First-principles data

compound  symmetry  theory  result
MnSe  P6₄22  r²SCAN  highest magnetic moment on any atom 4.30 μ_B; J_s 0.00 T; lowest energy among non-FM spin configurations, referenced to FM -101.5 meV per magnetic atom
Zr₅MnAl₃  P6₃/mcm  r²SCAN  highest magnetic moment on any atom 4.25 μ_B; J_s 0.00 T; absolute DOS spin polarization at E_F 0.0 %; lowest energy among non-FM spin configurations, referenced to FM -100 meV per magnetic atom